First-principles data

Task: estimate the HSE06 ΔSCF on r²SCAN geometries result for the (N_{O} + Sn_{Si}) complex in alpha-quartz silica (No. 154) (charge -1, atom: Sn with 1 N at 1.90 Å and 3 O at 1.95 to 1.97 Å, part of the defect) (remark: such values missed their lab check, which had only other elements).
Answer: Sn 3d binding energy minus that of tin substituting for silicon in charge state 0 -2.16 eV

Q: What does r²SCAN ΔSCF give for Au on Sn's site in rutile SnO2 (P42/mnm) (charge +1, atom: Sn with 6 O at 2.05 to 2.09 Å, 3.2 Å from the defect) (remark: such values missed their lab check, which had only other elements)?
A: The Sn 3d core-level binding energy shift from the defect-free crystal is 0.34 eV, the initial-state contribution to the Sn 3d core-level shift relative to the perfect crystal is 0.39 eV and the core-hole screening component of the tin 3d XPS chemical shift vs. the defect-free crystal is -0.05 eV.

Q: What does r²SCAN ΔSCF give for the (Se_{Si} + Sn_{Si}) complex in diamond cubic silicon (No. 227) (charge 0, atom: Sn with 3 Si at 2.52 Å and 1 Se at 2.70 Å, part of the defect) (remark: such values missed their lab check, which had only other elements; one k-point can split like atoms by about 0.3 eV)?
A: The Sn 3d binding energy minus that of tin substituting for silicon in charge state 0 is 0.44 eV, the Sn 3d initial-state CLS vs. Sn_Si (q = 0) is 0.61 eV and the final-state contribution to the Sn 3d core-level shift relative to Sn on the Si site in charge state 0 is -0.17 eV.

Q: What does HSE06 ΔSCF on r²SCAN geometries give for Vac_{O} in α-tin monoxide (charge +2, atom: Sn with 3 O at 2.12 to 2.18 Å, 2.4 Å from the defect) (remark: such values missed their lab check, which had only other elements)?
A: The Sn 3d core-level binding energy shift from the defect-free crystal is 0.42 eV.